Simulation summary

## SiH3Cl (Cmc21), at 4 GPa
HSE06+D3 results
remark: without LO-TO splitting
top optical phonon: 2370 cm-1

## Au2SrSnCl6 (R-3)
r2SCAN+D3(BJ) results
mean electron mass: 0.66 m_e

## LaYO3 (P3m1), -2.25% biaxial strain in the (0001) plane
hybrid DFT (HSE06) results
calculated band gap: 5.6 eV

## V₆Mo₃ZnRu₂ (Immm)
DFT-PBEsol results
density of states within about 0.4 eV of the Fermi level: 0.740 states/eV per atom
shear modulus (Hill average): 100.6 GPa
Young's modulus (Hill average): 264.6 GPa
Poisson's ratio (Hill average): 0.316
longitudinal speed of sound in a polycrystal: 6.519 km/s
transverse speed of sound in a polycrystal: 3.384 km/s